Q: What does DFT-HSE06 give for Sc substituting for Al complexed with B substituting for Al (ScAl–BAl) in wurtzite AlN (charge -1, spin 1/2, about C1 symmetry, nucleus: Al with 4 N at 1.82 to 1.90 Å, 3.25 Å from the atom with the most spin) (remark: the isotropic part lacks core polarization)?
A: The isotropic ²⁷Al HFCC is 55.2 MHz and the b(²⁷Al) = (A∥ − A_iso)/2 is 2.02 MHz.